Simulation summary

Formula & Symmetry & Case & Theory & Remark & Formation enthalpy [eV] \\
\hline
NbB2 & P6/mmm & neutral B vacancy, removed B referred to the pure element & r²SCAN & not checked against measurements; the real crystal is probably full of vacancies, unlike this ideal one & 0.18 \\